r2SCAN molecular dynamics predicts that one impact of a neutral 50 eV Ar atom on α-cristobalite SiO2(101) with 4.9 single silanols per nm², after adding 4.9 HCl per nm² (incident along the normal, aimed at a point 0.1 Å from the highest Si atom, on a line that passes 1.42 Å from Cl 2.3 Å above the top and 0.07 Å from H 0.8 Å above the top, slab at 0 K) (remark: not checked against measurements; one trajectory, not a mean) has a kinetic energy of the HCl (loose before the impact) ejected from the front (the lower of its 2 distinct values) of 2.10 eV, a kinetic energy of the HCl (loose before the impact) ejected from the front (the higher of its 2 distinct values) of 2.81 eV, an exit angle of the HCl (loose before the impact) ejected from the front (from the normal, the lower of its 2 distinct values) of 21 degrees, an exit angle of the HCl (loose before the impact) ejected from the front (from the normal, the higher of its 2 distinct values) of 40 degrees, a rotational and vibrational kinetic energy of the HCl (loose before the impact) ejected from the front (as it comes clear, the lower of its 2 distinct values) of 0.00 eV and a rotational and vibrational kinetic energy of the HCl (loose before the impact) ejected from the front (as it comes clear, the higher of its 2 distinct values) of 0.78 eV.